DFT results

1. Bi_Ti substitutional defect in amorphous TiB2, averaged over sites: RPBE on r2SCAN geometries (remark: not checked against measurements; a learned potential made the glass; other atoms move most in some hops; sites were chosen for an easy hop of the host's atom) vacancy-mediated migration barrier into an adjacent Ti vacancy 1.48 eV
2. Na_Ti substitutional defect in amorphous Ti35Al15N50, averaged over sites: PBEsol on r2SCAN geometries (remark: not checked against measurements; a learned potential made the glass; only 1 site gave a value; sites were chosen for an easy hop of the host's atom) vacancy-mediated migration barrier into an adjacent Ti vacancy 0.20 eV